First-principles data

| Compound | System | Theory | Remark | Ta 4f7/2 core-level binding energy relative to EF (calibrated against one experimental peak) [eV] | ΔEB(Ta 4f7/2) relative to the substrate line [eV] |
|---|---|---|---|---|---|
| bare Ta(110) surface | surface Ta atom (bonded to 10 Ta, and to Cl of the adsorbate; level with the adsorbate-free surface's top heavy atom; one of 4 alike) beside reacted SiH2Cl2 (split into SiH (on Ta), H (on Ta) and 2 × Cl (on Ta)), surface concentration Γ = 0.81 nm⁻² | RPBE ΔSCF on r²SCAN+rVV10 geometries | its lab check passed, but had no case like this; other products may be lower | 22.00 | 0.43 |